| formula | system | theory | remark | rhodium 3d5/2 electron binding energy below the Fermi level after calibration against a single experimental peak [eV] | XPS chemical shift of Rh 3d5/2 from the substrate component [eV] |
|---|---|---|---|---|---|
| adsorbate-free Rh (111) facet | surface Rh atom (bonded to 9 Rh, and to N and Zr of the adsorbate; 0.2 Å above the adsorbate-free surface's top heavy atom; one of 3 alike) beside intact adsorbed Zr(NMe2)4, adsorbed at an areal density of 1.01/nm² | PBEsol ΔSCF on r2SCAN+rVV10 geometries | its lab check passed, but had no case like this | 307.14 | -0.08 |